Calculated properties

formula, symmetry, system, functional, result
CdMgS2, #26, -, r²SCAN, calculated smallest direct gap 2.738 eV
SnCdK2S4 (001), #121, slab thickness = 13.4 Å, r2SCAN+D3(BJ), calculated smallest direct gap 0.622 eV
Ge4SSe3, P21, "I substituting for Se (site 1 of 3), 1 in 12", r2SCAN+rVV10, lattice constant a 7.483 Å; lattice constant b 4.555 Å; lattice constant c 11.54 Å; mean distance from the doped site to its 3 nearest neighbours 2.977 Å; change in volume per atom 0.881 %
CoMoVTi, #99, -, r²SCAN, lattice constant a 3.028 Å; lattice constant c 5.971 Å; density 7.696 g/cm³; mean distance to the nearest neighbour 2.583 Å; shortest distance between two atoms 2.575 Å